gaseous MoPhF5⁻, doublet, anion of: pentafluoro(phenyl)molybdenum
functional: ωB97X-D3(BJ)
Mo-C distance (center to ligand): 2.161 Å
shortest Mo-F distance (center to ligand): 1.844 Å
longest Mo-F distance (center to ligand): 1.941 Å
smallest C-Mo-F angle: 83 degrees
largest C-Mo-F angle: 170 degrees
smallest F-Mo-F angle: 87 degrees

gas-phase protolysis Mo(CH2CHCH2)Cp(CO)2 + N2H4 → Mo(NH2NH)Cp(CO)2 + CH3CHCH2
functional: ωB97X-D3(BJ)
Mo-C distance (reacting bond in the first reactant): 2.20 Å
Mo-C Mayer bond order (reacting bond in the first reactant): 1.98
Hirshfeld charge on the Mo in the first reactant: 0.38 e
H-N distance (reacting bond in the second reactant): 1.02 Å
H-N Mayer bond order (reacting bond in the second reactant): 0.99

gaseous Mo(tBu)Cl5, name: (tert-butyl)pentachloromolybdenum
functional: ωB97X-D3(BJ)
remark: the neutral has a lower form
Mo-C distance (center to ligand): 2.283 Å
shortest Mo-Cl distance (center to ligand): 2.246 Å
longest Mo-Cl distance (center to ligand): 2.359 Å
smallest C-Mo-Cl angle: 75 degrees
largest C-Mo-Cl angle: 153 degrees
smallest Cl-Mo-Cl angle: 78 degrees

gaseous Mo(C6H6)2, name: bis(benzene)molybdenum
functional: ωB97X-D3(BJ)
Mo-C distance (center to ligand): 2.262 Å
C6H6-Mo-C6H6 angle: 180 degrees